Relaxed structures from a DFT study of an As vacancy near the interface of pseudomorphic Al0.25Ga0.75As on GaAs(001)

They can include metastable forms and reference structures, such as a clean host or a free molecule. Learned potentials proposed many of the starting structures, and made any amorphous part.

A periodic cell (Al12As95Ga84, charge +1), relaxed in r2SCAN:
191
Lattice="11.3359 0 0 0 11.3359 0 0 0 34.0223" pbc="T T T"
As 1.437 1.412 0.715
As 7.099 1.411 0.705
As 4.271 4.249 0.708
As 9.938 4.252 0.707
As 1.431 7.079 0.705
As 7.101 7.08 0.711
As 4.272 9.918 0.706
As 9.939 9.917 0.709
Ga 8.522 0 2.122
Ga 0.02 2.836 2.125
Ga 5.691 2.832 2.123
Ga 2.854 5.668 2.121
Ga 8.527 5.669 2.127
Ga 0.022 8.497 2.124
Ga 5.691 8.505 2.125
Ga 2.865 11.334 2.13
As 9.941 1.415 3.543
As 7.112 4.246 3.546
As 1.44 4.254 3.548
As 4.274 7.084 3.542
As 1.441 9.916 3.544
As 4.294 1.409 3.557
As 9.948 7.081 3.555
As 7.113 9.919 3.551
Ga 2.86 2.827 4.946
Ga 5.699 5.672 4.948
Ga 5.722 0.002 4.984
Ga 8.533 2.834 4.961
Ga 0.031 5.668 4.973
Ga 2.866 8.506 4.954
Ga 8.536 8.507 4.963
Ga 0.023 11.333 4.953
As 1.439 1.416 6.369
As 7.171 1.403 6.422
As 4.284 4.242 6.361
As 9.952 4.239 6.393
As 1.442 7.106 6.392
As 7.118 7.083 6.374
As 4.282 9.921 6.382
As 9.954 9.925 6.393
Ga 0.003 2.784 7.804
Ga 5.726 2.846 7.763
Ga 2.884 5.681 7.758
Ga 8.534 5.667 7.785
Ga 0.027 8.531 7.824
Ga 5.711 8.508 7.782
Ga 2.826 11.312 7.776
Ga 8.62 0.008 7.883
As 4.297 1.378 9.171
As 7.135 4.234 9.209
As 1.4 4.275 9.181
As 4.3 7.068 9.188
As 9.941 7.089 9.212
As 7.118 9.928 9.214
As 1.447 9.947 9.264
As 10.105 1.366 9.378
Ga 3.105 3.079 10.362
Ga 8.536 2.783 10.609
Ga 0.029 5.707 10.643
Ga 5.733 5.684 10.602
Ga 2.884 8.485 10.58
Ga 8.55 8.533 10.621
Ga 5.688 11.312 10.644
Ga 0.358 0.074 10.982
As 7.082 1.42 12.037
As 9.9 4.271 12.007
As 1.418 7.131 12.036
As 7.091 7.13 12.032
As 4.197 9.946 12.021
As 9.969 9.951 12.048
As 4.286 4.289 12.062
Ga 2.459 0.062 13.099
Ga 2.805 5.704 13.429
Ga 8.481 11.31 13.428
Ga 5.625 2.78 13.469
Ga 8.449 5.675 13.47
Ga 5.624 8.527 13.451
Ga 11.286 8.492 13.488
Ga 11.105 3.021 13.668
As 4.055 1.353 14.693
As 1.387 9.944 14.819
As 9.866 1.377 14.897
As 7.036 4.233 14.858
As 1.429 4.267 14.875
As 4.231 7.087 14.859
As 9.873 7.069 14.879
As 7.053 9.923 14.856
Ga 5.549 0.001 16.187
Ga 2.824 2.786 16.261
Ga 8.441 2.842 16.309
Ga 5.636 5.663 16.286
Ga 11.289 5.675 16.305
Ga 2.809 8.525 16.253
Ga 8.459 8.503 16.292
Ga 11.332 11.312 16.295
As 6.992 1.395 17.647
As 1.388 1.414 17.697
As 4.215 4.236 17.676
As 9.887 4.242 17.704
As 1.392 7.099 17.677
As 7.049 7.078 17.697
As 4.216 9.925 17.68
As 9.885 9.917 17.693
Ga 5.632 2.83 19.108
Ga 11.307 2.826 19.124
Ga 2.802 5.663 19.099
Ga 8.47 5.668 19.123
Ga 5.634 8.504 19.109
Ga 11.304 8.501 19.116
Ga 2.805 11.334 19.116
Ga 8.443 11.333 19.089
As 4.222 1.415 20.531
As 9.87 1.41 20.514
As 1.393 4.248 20.526
As 7.056 4.24 20.526
As 4.218 7.082 20.519
As 9.892 7.084 20.532
As 1.393 9.912 20.529
As 7.055 9.914 20.526
Al 5.642 5.667 21.939
Al 11.314 5.666 21.947
Al 5.644 11.335 21.946
Al 11.302 11.333 21.935
Ga 2.81 2.834 21.959
Ga 8.476 2.83 21.959
Ga 2.81 8.496 21.958
Ga 8.477 8.503 21.959
As 1.387 1.408 23.358
As 7.061 1.407 23.368
As 9.903 4.25 23.364
As 4.236 4.253 23.365
As 1.393 7.076 23.368
As 7.059 7.076 23.362
As 4.235 9.917 23.365
As 9.903 9.92 23.366
Ga 5.652 2.833 24.791
Ga 11.32 2.831 24.789
Ga 2.819 5.666 24.792
Ga 8.486 5.666 24.788
Ga 5.653 8.499 24.79
Ga 11.32 8.5 24.791
Ga 2.815 11.334 24.785
Ga 8.486 11.334 24.792
As 4.236 1.413 26.206
As 9.906 1.415 26.209
As 1.407 4.245 26.209
As 7.076 4.246 26.209
As 4.239 7.082 26.209
As 9.906 7.082 26.208
As 1.407 9.914 26.208
As 7.075 9.913 26.209
Al 5.661 -0.001 27.622
Al 11.33 -0.001 27.623
Ga 2.827 2.832 27.634
Ga 8.496 2.833 27.636
Al 5.662 5.667 27.623
Al 11.329 5.667 27.623
Ga 2.828 8.501 27.635
Ga 8.496 8.5 27.635
As 1.411 1.409 29.047
As 7.079 1.409 29.048
As 4.253 4.251 29.047
As 9.922 4.251 29.048
As 1.411 7.077 29.048
As 7.079 7.077 29.047
As 4.253 9.919 29.047
As 9.922 9.919 29.047
Ga 0.003 2.832 30.468
Ga 5.671 2.833 30.468
Ga 2.838 5.666 30.468
Ga 8.505 5.667 30.468
Ga 0.003 8.501 30.469
Ga 5.671 8.501 30.468
Ga 2.837 11.335 30.468
Ga 8.506 11.335 30.469
As 4.257 1.414 31.89
As 9.928 1.413 31.893
As 1.426 4.246 31.891
As 7.093 4.247 31.891
As 4.259 7.082 31.891
As 9.925 7.082 31.89
As 1.426 9.916 31.892
As 7.094 9.914 31.891
Al 0.015 -0.001 33.309
Al 5.68 0 33.302
Ga 2.847 2.833 33.311
Ga 8.515 2.834 33.31
Al 0.012 5.667 33.302
Al 5.682 5.668 33.306
Ga 2.847 8.501 33.309
Ga 8.515 8.501 33.31

A periodic cell (Al12As95Ga84, charge -1), relaxed in r2SCAN:
191
Lattice="11.3359 0 0 0 11.3359 0 0 0 34.0223" pbc="T T T"
As 1.414 1.415 0.736
As 7.082 1.415 0.723
As 4.254 4.255 0.727
As 9.92 4.256 0.723
As 1.414 7.083 0.722
As 7.082 7.083 0.73
As 4.256 9.921 0.723
As 9.922 9.922 0.727
Ga 2.846 0.001 2.162
Ga 8.503 0.004 2.157
Ga 5.667 2.832 2.157
Ga 11.323 2.835 2.162
Ga 2.831 5.67 2.156
Ga 8.502 5.667 2.161
Ga 0.003 8.501 2.156
Ga 5.667 8.505 2.161
As 4.272 1.408 3.587
As 9.898 1.426 3.587
As 1.418 4.245 3.569
As 7.082 4.247 3.575
As 4.244 7.091 3.576
As 9.926 7.08 3.576
As 1.414 9.927 3.569
As 7.087 9.925 3.576
Ga 0.004 0.016 4.997
Ga 5.702 0.006 5.038
Ga 2.83 2.819 4.996
Ga 8.468 2.829 5.038
Ga 0.003 5.653 5.006
Ga 5.66 5.662 4.995
Ga 2.831 8.518 5.005
Ga 8.51 8.509 4.994
As 1.417 1.418 6.425
As 4.25 4.229 6.406
As 9.924 4.226 6.426
As 1.417 7.086 6.407
As 7.085 7.086 6.39
As 4.245 9.945 6.426
As 9.919 9.942 6.406
As 7.085 1.418 6.518
Ga 2.839 5.65 7.814
Ga 8.489 5.654 7.81
Ga 5.68 8.517 7.81
Ga 11.33 8.521 7.814
Ga 2.837 0.025 7.886
Ga 8.602 0.026 7.934
Ga 5.568 2.809 7.933
Ga 11.332 2.81 7.886
As 7.108 4.21 9.234
As 1.399 4.281 9.243
As 4.294 7.043 9.192
As 9.875 7.128 9.192
As 1.434 9.891 9.244
As 7.062 9.961 9.234
As 10.125 1.333 9.432
As 4.045 1.502 9.431
Ga 5.609 0.041 10.637
Ga 8.56 2.794 10.636
Ga 5.692 5.641 10.631
Ga 11.298 5.726 10.585
Ga 2.871 8.445 10.585
Ga 8.478 8.53 10.631
Ga 2.44 2.92 11.054
Ga 0.394 11.252 11.055
As 7.085 1.417 12.04
As 9.954 4.265 12.005
As 1.417 7.085 12.033
As 7.085 7.085 12.031
As 4.216 9.906 12.006
As 4.247 4.284 12.051
As 9.922 9.888 12.052
Ga 0.447 2.913 13.022
Ga 2.387 11.258 13.024
Ga 8.568 0.04 13.44
Ga 5.602 2.796 13.439
Ga 8.493 5.633 13.443
Ga 5.676 8.538 13.443
Ga 2.88 5.723 13.468
Ga 11.289 8.447 13.468
As 4.038 1.32 14.64
As 10.131 1.516 14.639
As 7.068 4.209 14.832
As 1.45 4.28 14.831
As 1.385 9.889 14.831
As 7.102 9.961 14.832
As 9.877 7.046 14.876
As 4.291 7.125 14.876
Ga 5.569 0.022 16.139
Ga 8.6 2.813 16.142
Ga 11.325 0.031 16.184
Ga 2.845 2.804 16.188
Ga 11.327 5.647 16.251
Ga 5.685 5.653 16.258
Ga 2.842 8.523 16.255
Ga 8.484 8.518 16.261
As 1.415 1.415 17.647
As 7.082 1.416 17.553
As 4.248 4.229 17.644
As 9.924 9.946 17.643
As 9.922 4.23 17.666
As 1.415 7.084 17.657
As 7.083 7.083 17.679
As 4.251 9.944 17.666
Ga 8.467 0.005 19.031
Ga 5.701 2.83 19.032
Ga 2.828 0.016 19.075
Ga 0.005 2.818 19.076
Ga 2.832 5.655 19.063
Ga 8.508 5.662 19.078
Ga 0.001 8.516 19.063
Ga 5.661 8.509 19.078
As 4.27 1.427 20.487
As 9.896 1.409 20.486
As 1.418 4.244 20.503
As 7.087 4.244 20.499
As 4.242 7.082 20.497
As 9.925 7.092 20.497
As 1.418 9.923 20.503
As 7.084 9.923 20.499
Al 5.667 0.004 21.913
Al 11.323 0.001 21.907
Ga 2.847 2.835 21.918
Ga 8.502 2.831 21.923
Al 0.003 5.67 21.913
Al 5.667 5.667 21.909
Ga 2.83 8.501 21.924
Ga 8.503 8.505 21.92
As 1.413 1.413 23.334
As 7.08 1.413 23.349
As 4.257 4.257 23.349
As 9.923 4.256 23.344
As 7.08 7.081 23.342
As 4.254 9.923 23.344
As 9.921 9.923 23.349
As 1.412 7.081 23.35
Ga 2.83 0 24.765
Ga 8.501 0 24.772
Ga 0.003 2.835 24.765
Ga 5.668 2.835 24.772
Ga 2.835 5.669 24.772
Ga 8.501 5.668 24.767
Ga 5.668 8.502 24.768
Ga 11.335 8.502 24.772
As 4.247 1.417 26.197
As 9.92 1.42 26.197
As 1.418 4.25 26.199
As 7.087 4.251 26.199
As 4.25 7.088 26.199
As 9.916 7.086 26.199
As 1.418 9.919 26.199
As 7.085 9.918 26.199
Al 0 0.001 27.616
Al 5.666 0.001 27.616
Ga 2.833 2.834 27.627
Ga 8.503 2.835 27.627
Al -0.001 5.668 27.616
Al 5.668 5.669 27.617
Ga 2.834 8.503 27.628
Ga 8.501 8.502 27.628
As 1.412 1.413 29.047
As 7.08 1.413 29.047
As 4.255 4.255 29.046
As 9.923 4.255 29.047
As 1.413 7.081 29.047
As 7.08 7.081 29.047
As 4.255 9.924 29.047
As 9.923 9.924 29.046
Ga 2.833 0.001 30.475
Ga 8.503 0.001 30.475
Ga 0 2.834 30.475
Ga 5.667 2.835 30.475
Ga 2.834 5.668 30.474
Ga 8.501 5.669 30.475
Ga -0.001 8.503 30.474
Ga 5.668 8.502 30.474
As 4.248 1.42 31.902
As 9.92 1.417 31.902
As 1.417 4.251 31.899
As 7.085 4.251 31.899
As 4.251 7.085 31.899
As 9.917 7.088 31.899
As 1.418 9.919 31.9
As 7.086 9.918 31.899
Al 0.003 0 33.326
Al 5.668 0.001 33.32
Ga 2.83 2.835 33.336
Ga 8.501 2.835 33.33
Al 5.668 5.669 33.324
Al 11.335 5.669 33.32
Ga 2.835 8.502 33.33
Ga 8.501 8.503 33.334

A periodic cell (Al12As95Ga84, net moment 1 μB), relaxed in r2SCAN:
191
Lattice="11.3359 0 0 0 11.3359 0 0 0 34.0223" pbc="T T T"
As 1.438 1.402 0.722
As 7.1 1.404 0.713
As 4.273 4.242 0.716
As 9.939 4.245 0.714
As 1.432 7.072 0.712
As 7.101 7.072 0.718
As 4.273 9.911 0.713
As 9.941 9.91 0.715
Ga 0.02 2.826 2.138
Ga 5.69 2.822 2.14
Ga 2.852 5.657 2.136
Ga 8.524 5.657 2.143
Ga 0.022 8.49 2.14
Ga 5.688 8.493 2.14
Ga 2.864 11.32 2.147
Ga 8.524 11.327 2.136
As 4.29 1.398 3.567
As 9.943 1.404 3.555
As 1.44 4.239 3.557
As 7.112 4.233 3.561
As 4.273 7.07 3.554
As 9.949 7.068 3.563
As 1.443 9.9 3.561
As 7.112 9.908 3.556
Ga 2.856 2.813 4.972
Ga 8.532 2.816 4.986
Ga 0.03 5.652 4.99
Ga 5.69 5.652 4.971
Ga 2.858 8.476 4.985
Ga 8.532 8.493 4.974
Ga 0.032 11.327 4.973
Ga 5.719 11.325 4.997
As 1.44 1.406 6.397
As 7.151 1.395 6.435
As 4.276 4.226 6.385
As 9.958 4.221 6.409
As 1.448 7.056 6.422
As 7.115 7.067 6.38
As 4.278 9.907 6.388
As 9.955 9.911 6.392
Ga 5.69 2.819 7.809
Ga 2.858 5.604 7.837
Ga 8.532 5.649 7.798
Ga 0.026 8.502 7.818
Ga 5.7 8.488 7.79
Ga 2.86 11.321 7.807
Ga 0.032 2.807 7.852
Ga 8.609 11.33 7.874
As 4.261 1.407 9.226
As 7.123 4.225 9.216
As 4.289 7.051 9.195
As 9.946 7.068 9.215
As 1.448 9.922 9.238
As 7.124 9.904 9.204
As 1.468 4.162 9.301
As 10.079 1.361 9.36
Ga 8.523 2.775 10.618
Ga 0.056 5.669 10.615
Ga 5.697 5.65 10.618
Ga 2.88 8.48 10.586
Ga 8.53 8.496 10.622
Ga 5.681 11.307 10.596
Ga 2.831 2.675 10.813
Ga 0.276 0.007 10.919
As 7.058 1.42 12.033
As 4.265 4.261 12.036
As 9.892 4.285 11.999
As 1.417 7.119 12.033
As 7.06 7.122 12.025
As 9.929 9.915 12.045
As 4.186 9.978 12
Ga 2.448 0.249 12.906
Ga 2.843 5.7 13.407
Ga 5.611 8.556 13.435
Ga 8.472 11.324 13.41
Ga 5.624 2.829 13.467
Ga 8.454 5.702 13.463
Ga 11.318 8.517 13.479
Ga 11.113 3.059 13.662
As 4.07 1.374 14.679
As 1.431 10.036 14.73
As 9.876 1.392 14.874
As 1.441 4.294 14.874
As 7.056 4.257 14.861
As 4.229 7.113 14.852
As 9.89 7.094 14.87
As 7.051 9.94 14.851
Ga 5.55 0.028 16.171
Ga 2.838 2.799 16.242
Ga 2.802 8.584 16.201
Ga 8.458 2.859 16.294
Ga 5.642 5.688 16.27
Ga 11.3 5.699 16.294
Ga 8.467 8.521 16.276
Ga 0.018 11.322 16.253
As 7.005 1.414 17.638
As 1.394 1.429 17.681
As 4.222 4.257 17.666
As 9.901 4.26 17.698
As 1.404 7.138 17.653
As 7.058 7.097 17.689
As 4.22 9.946 17.667
As 9.899 9.94 17.672
Ga 2.81 0.016 19.099
Ga 8.456 0.016 19.07
Ga 5.64 2.849 19.092
Ga 11.319 2.84 19.109
Ga 2.809 5.693 19.075
Ga 8.478 5.684 19.109
Ga 5.639 8.524 19.091
Ga 11.311 8.521 19.096
As 4.23 1.431 20.52
As 9.881 1.425 20.507
As 1.403 4.27 20.512
As 7.064 4.256 20.519
As 4.226 7.099 20.511
As 9.901 7.101 20.521
As 1.399 9.929 20.521
As 7.064 9.931 20.513
Al 5.651 0.013 21.933
Al 11.309 0.011 21.927
Ga 8.483 2.843 21.947
Ga 2.818 2.852 21.943
Al 5.648 5.681 21.929
Al 11.321 5.68 21.935
Ga 2.815 8.511 21.946
Ga 8.484 8.516 21.944
As 1.395 1.423 23.351
As 7.068 1.419 23.362
As 4.243 4.265 23.36
As 9.911 4.262 23.357
As 1.401 7.088 23.362
As 7.067 7.088 23.356
As 4.243 9.93 23.358
As 9.909 9.931 23.361
Ga 2.821 0.009 24.777
Ga 8.492 0.007 24.786
Ga 5.658 2.842 24.784
Ga 11.326 2.841 24.782
Ga 2.824 5.675 24.786
Ga 8.491 5.675 24.781
Ga 5.658 8.509 24.783
Ga 11.325 8.509 24.784
As 4.242 1.421 26.203
As 9.913 1.422 26.206
As 1.413 4.252 26.206
As 7.082 4.253 26.206
As 4.245 7.09 26.206
As 9.912 7.089 26.205
As 1.413 9.922 26.204
As 7.081 9.92 26.207
Al 5.664 0.003 27.621
Al 11.334 0.003 27.622
Ga 2.831 2.836 27.633
Ga 8.5 2.837 27.634
Al 5.666 5.671 27.622
Al 11.333 5.671 27.622
Ga 2.832 8.506 27.633
Ga 8.499 8.504 27.634
As 1.416 1.411 29.048
As 7.084 1.411 29.048
As 4.258 4.253 29.047
As 9.926 4.253 29.049
As 1.416 7.08 29.048
As 7.083 7.079 29.048
As 4.258 9.922 29.048
As 9.926 9.922 29.047
Ga 0.006 2.832 30.473
Ga 5.673 2.833 30.472
Ga 2.84 5.666 30.473
Ga 8.507 5.666 30.472
Ga 0.005 8.501 30.472
Ga 5.674 8.5 30.472
Ga 2.84 11.334 30.472
Ga 8.508 11.334 30.473
As 4.261 1.412 31.894
As 9.93 1.411 31.897
As 1.429 4.243 31.896
As 7.096 4.245 31.895
As 4.261 7.079 31.895
As 9.928 7.08 31.894
As 1.429 9.913 31.895
As 7.097 9.912 31.895
Ga 2.848 2.826 33.323
Ga 8.515 2.829 33.32
Al 0.013 5.662 33.311
Al 5.682 5.662 33.314
Ga 2.847 8.496 33.32
Ga 8.515 8.495 33.322
Al 0.017 11.33 33.316
Al 5.682 11.33 33.311

A periodic cell (Al12As95Ga84, charge -1), relaxed in r2SCAN:
191
Lattice="11.3359 0 0 0 11.3359 0 0 0 34.0223" pbc="T T T"
As 1.444 1.385 0.719
As 7.105 1.393 0.713
As 4.279 4.23 0.716
As 9.944 4.233 0.713
As 1.436 7.06 0.713
As 7.106 7.059 0.717
As 4.277 9.9 0.711
As 9.946 9.897 0.715
Ga 0.026 2.808 2.137
Ga 5.695 2.809 2.148
Ga 2.856 5.642 2.141
Ga 8.528 5.643 2.148
Ga 0.026 8.475 2.148
Ga 5.691 8.48 2.142
Ga 8.529 11.314 2.141
Ga 2.866 11.304 2.155
As 4.291 1.385 3.568
As 9.954 1.388 3.553
As 1.445 4.218 3.554
As 7.119 4.218 3.566
As 4.277 7.056 3.554
As 9.953 7.05 3.566
As 1.449 9.881 3.567
As 7.113 9.894 3.554
Ga 2.858 2.796 4.984
Ga 8.546 2.8 4.994
Ga 0.035 5.625 4.995
Ga 5.692 5.637 4.978
Ga 2.86 8.45 5.001
Ga 8.534 8.479 4.978
Ga 0.038 11.312 4.984
Ga 5.72 11.311 5.002
As 1.442 1.392 6.407
As 7.16 1.379 6.426
As 4.279 4.213 6.389
As 9.975 4.196 6.423
As 1.456 7.011 6.427
As 7.121 7.05 6.382
As 4.276 9.895 6.389
As 9.958 9.891 6.389
Ga 5.702 2.801 7.804
Ga 8.541 5.63 7.803
Ga 0.034 8.47 7.805
Ga 5.698 8.472 7.79
Ga 2.863 11.308 7.828
Ga 0.048 2.786 7.897
Ga 2.85 5.554 7.877
Ga 8.616 11.32 7.877
As 4.274 1.415 9.216
As 7.126 4.216 9.216
As 4.287 7.039 9.193
As 9.955 7.045 9.216
As 1.419 9.898 9.218
As 7.132 9.883 9.193
As 10.077 1.326 9.376
As 1.509 4.093 9.375
Ga 8.523 2.757 10.621
Ga 0.078 5.647 10.621
Ga 5.704 5.654 10.621
Ga 2.875 8.485 10.572
Ga 8.517 8.467 10.622
Ga 5.686 11.296 10.572
Ga 2.894 2.587 10.964
Ga 0.248 11.278 10.967
As 7.043 1.419 12.033
As 4.303 4.284 12.045
As 9.879 4.292 12
As 1.415 7.128 12.033
As 7.032 7.139 12.032
As 9.887 9.868 12.046
As 4.135 10.036 11.972
Ga 2.338 0.501 12.493
Ga 2.853 5.711 13.396
Ga 5.565 8.604 13.425
Ga 8.459 11.317 13.396
Ga 5.621 2.83 13.5
Ga 8.446 5.724 13.464
Ga 0.004 8.55 13.501
Ga 11.083 3.086 13.69
As 4.051 1.355 14.653
As 1.482 10.117 14.653
As 9.87 1.384 14.874
As 1.451 4.298 14.872
As 7.066 4.269 14.867
As 4.214 7.137 14.855
As 9.9 7.105 14.867
As 7.034 9.955 14.855
Ga 5.535 0.068 16.16
Ga 2.867 2.79 16.223
Ga 2.765 8.633 16.165
Ga 0.044 11.302 16.219
Ga 8.463 2.862 16.292
Ga 5.639 5.704 16.258
Ga 11.308 5.707 16.288
Ga 8.465 8.531 16.262
As 7.011 1.421 17.643
As 1.409 7.154 17.645
As 1.396 1.434 17.667
As 4.222 4.271 17.661
As 9.91 4.263 17.697
As 7.06 7.106 17.684
As 4.218 9.955 17.655
As 9.902 9.951 17.661
Ga 2.811 0.022 19.082
Ga 8.462 0.023 19.062
Ga 11.329 2.84 19.097
Ga 5.642 2.861 19.081
Ga 2.81 5.706 19.063
Ga 8.481 5.689 19.097
Ga 5.635 8.535 19.075
Ga 11.308 8.527 19.081
As 4.232 1.437 20.513
As 9.889 1.429 20.506
As 1.407 4.276 20.507
As 7.068 4.263 20.517
As 4.231 7.106 20.508
As 9.904 7.105 20.517
As 1.4 9.935 20.514
As 7.066 9.936 20.508
Al 5.652 0.018 21.923
Al 11.314 0.013 21.922
Ga 8.487 2.846 21.936
Ga 2.822 2.856 21.933
Al 5.65 5.686 21.922
Al 11.324 5.682 21.926
Ga 2.816 8.517 21.934
Ga 8.484 8.519 21.933
As 1.401 1.425 23.348
As 7.071 1.421 23.357
As 4.247 4.267 23.357
As 9.914 4.263 23.354
As 1.404 7.09 23.357
As 7.07 7.091 23.354
As 4.245 9.933 23.353
As 9.912 9.931 23.357
Ga 2.824 0.009 24.772
Ga 8.494 0.007 24.779
Ga 5.661 2.842 24.778
Ga 11.329 2.841 24.776
Ga 2.827 5.676 24.779
Ga 8.494 5.675 24.775
Ga 5.659 8.511 24.776
Ga 11.328 8.508 24.777
As 4.247 1.419 26.201
As 9.917 1.42 26.203
As 1.417 4.25 26.203
As 7.086 4.252 26.204
As 4.249 7.088 26.203
As 9.916 7.087 26.203
As 1.417 9.92 26.202
As 7.084 9.918 26.204
Al 0.001 0 27.618
Al 5.668 0 27.618
Ga 2.835 2.833 27.63
Ga 8.504 2.833 27.63
Al 0.001 5.667 27.619
Al 5.669 5.668 27.618
Ga 2.834 8.502 27.629
Ga 8.502 8.501 27.63
As 1.42 1.406 29.046
As 7.088 1.406 29.046
As 4.262 4.248 29.045
As 9.931 4.248 29.047
As 1.42 7.073 29.046
As 7.088 7.074 29.046
As 4.262 9.916 29.046
As 9.93 9.916 29.045
Ga 0.01 2.825 30.473
Ga 5.677 2.826 30.47
Ga 2.843 5.658 30.472
Ga 8.511 5.659 30.471
Ga 0.009 8.493 30.47
Ga 5.677 8.493 30.472
Ga 2.843 11.327 30.471
Ga 8.512 11.327 30.472
As 4.266 1.403 31.892
As 9.934 1.402 31.896
As 1.434 4.234 31.896
As 7.1 4.236 31.893
As 4.265 7.071 31.894
As 9.932 7.071 31.893
As 1.433 9.903 31.892
As 7.101 9.903 31.894
Ga 2.853 2.814 33.326
Ga 8.519 2.818 33.323
Al 0.016 5.652 33.313
Al 5.686 5.652 33.315
Ga 2.85 8.485 33.322
Ga 8.519 8.485 33.325
Al 0.02 11.318 33.316
Al 5.685 11.32 33.312

A periodic cell (Al12As95Ga84, charge -4, net moment 1 μB), relaxed in r2SCAN:
191
Lattice="11.3359 0 0 0 11.3359 0 0 0 34.0223" pbc="T T T"
As 1.442 1.394 0.703
As 7.106 1.397 0.712
As 4.28 4.238 0.714
As 9.949 4.237 0.713
As 1.438 7.065 0.712
As 7.107 7.064 0.708
As 4.28 9.906 0.712
As 9.948 9.905 0.714
Ga 0.036 2.813 2.135
Ga 5.698 2.818 2.145
Ga 2.864 5.653 2.143
Ga 8.531 5.654 2.14
Ga 0.031 8.487 2.146
Ga 5.699 8.485 2.139
Ga 2.864 11.321 2.14
Ga 8.533 11.322 2.143
As 4.283 1.395 3.555
As 9.963 1.394 3.55
As 1.453 4.222 3.55
As 7.122 4.231 3.555
As 4.287 7.065 3.553
As 9.953 7.061 3.556
As 1.452 9.902 3.555
As 7.118 9.897 3.553
Ga 2.868 2.808 4.994
Ga 8.551 2.813 4.98
Ga 0.035 5.633 4.981
Ga 5.702 5.645 4.987
Ga 2.872 8.482 4.986
Ga 8.539 8.482 4.986
Ga 0.04 11.316 4.994
Ga 5.702 11.312 4.987
As 1.45 1.397 6.408
As 7.142 1.387 6.376
As 4.293 4.221 6.394
As 9.963 4.22 6.405
As 1.459 7.041 6.375
As 7.123 7.059 6.392
As 4.283 9.899 6.397
As 9.962 9.889 6.394
Ga 5.727 2.796 7.81
Ga 2.864 5.628 7.833
Ga 8.541 5.64 7.831
Ga 0.049 8.454 7.81
Ga 5.705 8.476 7.827
Ga 2.867 11.314 7.85
Ga 8.554 11.317 7.833
Ga 0.038 2.807 7.868
As 4.335 1.389 9.209
As 7.133 4.215 9.235
As 4.289 7.05 9.22
As 9.964 7.047 9.235
As 1.456 9.844 9.208
As 7.131 9.891 9.22
As 9.978 1.357 9.269
As 1.487 4.203 9.268
Ga 2.928 2.741 10.716
Ga 8.544 2.791 10.681
Ga 0.049 5.632 10.681
Ga 5.709 5.65 10.657
Ga 2.94 8.521 10.681
Ga 8.527 8.467 10.658
Ga 0.102 11.247 10.718
Ga 5.656 11.236 10.68
Ga 1.38 1.461 12.028
As 7.063 1.406 12.056
As 9.968 4.207 12.103
As 4.301 4.259 12.059
As 1.432 7.111 12.057
As 7.081 7.093 12.06
As 9.916 9.874 12.059
As 4.093 10.083 12.132
Ga 5.579 8.59 13.374
Ga 8.503 0.001 13.454
Ga 5.604 2.776 13.542
Ga 2.833 5.666 13.454
Ga 8.506 5.662 13.466
Ga 0.056 8.564 13.543
Ga 0.076 2.758 13.573
As 4.035 1.3 14.689
As 1.53 10.126 14.695
As 9.875 1.414 14.935
As 1.417 4.292 14.935
As 7.066 4.254 14.873
As 4.225 7.131 14.857
As 9.911 7.101 14.874
As 7.036 9.941 14.856
Ga 5.553 0.092 16.17
Ga 2.896 2.802 16.222
Ga 2.735 8.607 16.175
Ga 0.025 11.268 16.221
Ga 8.456 2.836 16.305
Ga 5.637 5.695 16.255
Ga 11.327 5.708 16.303
Ga 8.468 8.527 16.258
As 1.398 1.425 17.664
As 7.015 1.414 17.692
As 4.231 4.27 17.695
As 9.904 4.261 17.705
As 1.408 7.142 17.695
As 7.061 7.098 17.693
As 4.224 9.94 17.653
As 9.894 9.933 17.696
Ga 2.81 0.012 19.067
Ga 8.462 0.01 19.081
Ga 11.331 2.827 19.084
Ga 5.638 2.851 19.1
Ga 2.811 5.694 19.082
Ga 8.481 5.677 19.098
Ga 5.629 8.528 19.071
Ga 11.307 8.521 19.102
As 4.222 1.421 20.53
As 9.895 1.42 20.523
As 1.399 4.26 20.523
As 7.066 4.257 20.538
As 4.233 7.099 20.527
As 9.898 7.09 20.538
As 1.399 9.935 20.531
As 7.056 9.923 20.528
Al 5.644 0.006 21.931
Al 11.314 0.007 21.932
Ga 2.812 2.84 21.935
Ga 8.488 2.836 21.937
Al 5.647 5.677 21.933
Al 11.319 5.668 21.934
Ga 2.813 8.511 21.935
Ga 8.477 8.508 21.937
As 1.396 1.416 23.369
As 7.067 1.412 23.366
As 4.239 4.254 23.365
As 9.909 4.251 23.37
As 1.4 7.081 23.366
As 7.066 7.082 23.37
As 4.237 9.923 23.369
As 9.906 9.921 23.366
Ga 2.82 0.002 24.78
Ga 8.49 -0.001 24.779
Ga 5.657 2.834 24.777
Ga 11.325 2.833 24.784
Ga 2.823 5.668 24.779
Ga 8.491 5.667 24.78
Ga 5.655 8.503 24.781
Ga 11.324 8.501 24.778
As 4.244 1.412 26.211
As 9.911 1.41 26.213
As 1.411 4.246 26.213
As 7.078 4.244 26.212
As 4.244 7.079 26.212
As 9.913 7.079 26.212
As 1.409 9.913 26.212
As 7.078 9.913 26.213
Ga 2.833 2.83 27.629
Ga 8.5 2.829 27.629
Al 5.665 5.663 27.622
Al 11.333 5.663 27.623
Ga 2.832 8.498 27.628
Ga 8.5 8.497 27.628
Al 5.664 11.331 27.622
Al 11.333 11.33 27.623
As 1.417 1.403 29.048
As 7.085 1.403 29.048
As 4.258 4.244 29.049
As 9.925 4.243 29.049
As 1.417 7.071 29.048
As 7.085 7.071 29.048
As 4.257 9.912 29.049
As 9.925 9.911 29.049
Ga 0.012 2.827 30.47
Ga 5.68 2.827 30.469
Ga 2.845 5.662 30.469
Ga 8.513 5.662 30.47
Ga 0.011 8.494 30.469
Ga 5.679 8.495 30.469
Ga 2.845 11.33 30.469
Ga 8.512 11.33 30.469
As 4.268 1.405 31.896
As 9.934 1.405 31.897
As 1.434 4.239 31.897
As 7.102 4.238 31.897
As 4.266 7.073 31.897
As 9.935 7.073 31.897
As 1.434 9.905 31.896
As 7.101 9.907 31.897
Ga 2.857 2.824 33.32
Ga 8.523 2.823 33.322
Al 0.02 5.657 33.314
Al 5.687 5.656 33.313
Ga 2.855 8.491 33.322
Ga 8.524 8.492 33.321
Al 0.019 11.322 33.311
Al 5.688 11.325 33.314
